Calculated properties

diamond cubic Si, pair made of a substitutional C impurity and F at an interstitial site, charge 0, spin 1/2, about Cs symmetry, nucleus: Si with 4 Si at 2.33 to 2.39 Å, 2.39 Å from the atom with the most spin, mean of 2 alike | PBEsol on HSE06 geometries (remark: this charge is never the stable one; probably depends on the cell's size) | net spin on the atom (in its Voronoi cell): 0.034 electrons